We ran r2SCAN on SnMgF4 (P-1, #2) and found that its G-modulus is 32.8 GPa, its E is 76.2 GPa, its lateral contraction ratio ν is 0.16, its crystal density is 4.54 g/cm³, its bulk modulus B is 35.8 GPa and its universal elastic anisotropy index is 0.70.
We ran r2SCAN on MnCoGe (Ima2) and found that its V/N is 12.9 Å^3/atom.
We ran r2SCAN+rVV10 on La3SiN (P4/mbm, #127) and found that its V/N is 24.9 Å^3/atom.
When Au2Mg3Sr (P6/mmm, #191) is calculated with r2SCAN, the shortest Mg–Au distance is 2.81 angstrom and the shortest Sr–Au distance is 3.40 angstrom.
When Zr2ZnBaN4 (Cmcm, #63) is calculated with r2SCAN, the compression modulus is 163 GPa.
When CoZr3C (Cmcm, #63) is calculated with r2SCAN, the density of states at the Fermi level is 0.68 per eV per atom.
We ran r2SCAN+rVV10 on In2AuTe (Pmn21, #31) and found that its avg. Bader vol. (Au) is 26.5 Å³, its avg. Bader vol. (In) is 22.9 Å³ and its avg. Bader vol. (Te) is 36.4 Å³.
We ran r2SCAN+rVV10 on InTeSe (P21/c, #14) and found that its elastic stiffness constant C46 is 4.7 GPa.
When Ga2RuV5 (P-4m2, #115) is calculated with r2SCAN, the V 3d projected DOS at the Fermi level (states/eV per V atom) is 1.34, the Ru 4d projected DOS at the Fermi level (states/eV per Ru atom) is 0.36, the Ga 4s projected DOS at the Fermi level (states/eV per Ga atom) is 0.021 and the Ga 4p projected DOS at the Fermi level (states/eV per Ga atom) is 0.27.
We ran r2SCAN on La3CoAg2 (Cmmm) and found that its density of states at the Fermi level is 0.72 per eV per atom.
We ran r2SCAN on CuPrGe2 (Cmcm, #63) and found that its imaginary part of the interband dielectric function at 0.5 eV is 86, its imaginary part of the interband dielectric function at 0.75 eV is 44, its imaginary part of the interband dielectric function at 1 eV is 37, its imaginary part of the interband dielectric function at 1.25 eV is 29, its imaginary part of the interband dielectric function at 1.5 eV is 32 and its imaginary part of the interband dielectric function at 2 eV is 22.
When CaAsF5 (P21/c, #14) is calculated with r2SCAN, the size of the As NMR quadrupolar coupling C_Q is 182 MHz and the highest As NQR frequency is 91.0 MHz.
We ran r2SCAN on YAsSe (I4/mmm, #139) and found that its principal EFG component V_zz at the Y site is 3.07 ×10²¹ V/m², its Y-site field-gradient asymmetry parameter is 0.00, its principal EFG component V_zz at the As site is -33.4 ×10²¹ V/m², its As-site field-gradient asymmetry parameter is 0.16, its size of the As NMR quadrupolar coupling C_Q is 251 MHz and its highest As NQR frequency is 126 MHz.
When Ga5PdY (P4/mmm, #123) is calculated with r2SCAN, the electron occupation of the 4d subshell per yttrium atom is 2.4, the barycentre of the filled part of the Y 4d band referenced to the Fermi energy is -3.11 eV, the electron occupation of the 4d subshell per palladium atom is 9.2, the barycentre of the filled part of the Pd 4d band referenced to the Fermi energy is -4.45 eV, the electron occupation of the 4s subshell per gallium atom is 1.1 and the barycentre of the filled part of the Ga 4s band referenced to the Fermi energy is -6.57 eV.
When Zn2PdMg (I4/mmm, #139) is calculated with r2SCAN, the density of states at the Fermi level is 0.20 per eV per atom.
When AcPmNa2Se4 (P2/m, #10) is calculated with r2SCAN+rVV10 (remark: 4f levels left out), the energy above the convex hull is 11 meV/atom, the crystal density is 5.39 g/cm³ and the heat of formation with spin-orbit effects included is -1.963 eV atom⁻¹.
We ran r2SCAN+U on FeMn2BaSi2O9 (C2, #5) and found that its electron occupation of the 5p subshell per barium atom is 5.9, its centroid of the occupied Ba 5p PDOS (E_VBM = 0) is -11.38 eV, its electron occupation of the 3d subshell per manganese atom is 5.0, its centroid of the occupied Mn 3d PDOS (E_VBM = 0) is -3.15 eV, its electron occupation of the 3d subshell per iron atom is 5.7 and its centroid of the occupied Fe 3d PDOS (E_VBM = 0) is -6.22 eV.
We ran r2SCAN on IrBa2N2 (I4/mmm, #139) and found that its size of the N NMR quadrupolar coupling C_Q is 3.27 MHz and its highest N NQR frequency is 2.45 MHz.
When InGdCl6 (C2, #5) is calculated with r2SCAN+rVV10, the principal EFG component V_zz at the Gd site is 5.60 ×10²¹ V/m², the Gd-site field-gradient asymmetry parameter is 0.29, the size of the Gd NMR quadrupolar coupling C_Q is 172 MHz, the highest Gd NQR frequency is 87.2 MHz, the principal EFG component V_zz at the In site is -0.77 ×10²¹ V/m² and the In-site field-gradient asymmetry parameter is 0.43.
When NiLuC2 (Amm2, #38) is calculated with r2SCAN, the avg. Bader vol. (Lu) is 12.7 Å³, the avg. Bader vol. (Ni) is 11.9 Å³ and the avg. Bader vol. (C) is 10.5 Å³.
When PbEu2I6 (R-3m) is calculated with r2SCAN+rVV10, the enthalpy of formation is -1.47 eV atom⁻¹.
When YCBr (C2/m, #12) is calculated with r2SCAN+rVV10, the imaginary part of the interband dielectric function at 0.5 eV is 7.0, the imaginary part of the interband dielectric function at 0.75 eV is 1.9, the imaginary part of the interband dielectric function at 1 eV is 1.0, the imaginary part of the interband dielectric function at 1.25 eV is 0.79, the imaginary part of the interband dielectric function at 1.5 eV is 0.60 and the imaginary part of the interband dielectric function at 2 eV is 0.28.
We ran HSE06 on RhK2Br2Cl4 (I4/mmm, #139) and found that its maximum absolute local magnetic moment on Rh (atomic-sphere integration) is 0.66 Bohr magnetons.
We ran r2SCAN on FeB2 (Pmmn) and found that its absorption cross section per particle volume (C_abs/V) for a small sphere immersed in water, 400 to 700 nm is 9.7 μm²/μm³ and its absorption cross section per particle volume (C_abs/V) for a small sphere immersed in water, 700 to 1350 nm is 5.4 μm²/μm³.